According to r2SCAN+rVV10 with HSE06 band edges, P63/mmc MoSe2(0001) on Pnma TaVO5(101) has a valence band lineup (MoSe2 measured from TaVO5) of 3.31 eV and a conduction band lineup (MoSe2 measured from TaVO5) of 1.21 eV.
According to r2SCAN+rVV10 with HSE06 band edges, P-4m2 AlInP2(112) [zincblende (110)] on P63/mmc MoS2(0001) has a valence band lineup (AlInP2 measured from MoS2) of -0.07 eV and a conduction band lineup (AlInP2 measured from MoS2) of 0.68 eV.
At the r2SCAN+rVV10 level, F-43m AlAs(110) on I-42d ZnGeAs2(110), fit 4 (remark: this method missed its lab check) shows a valence band lineup (AlAs measured from ZnGeAs2) of -0.58 eV and a conduction band lineup (AlAs measured from ZnGeAs2) of 0.50 eV.
At the r2SCAN+rVV10 with HSE06 band edges level, the Ca4As2O(001) (I4/mmm)/MoTe2(0001) (P6_3/mmc) heterointerface shows a valence band lineup (Ca4As2O measured from MoTe2) of 0.80 eV and a conduction band lineup (Ca4As2O measured from MoTe2) of 1.45 eV.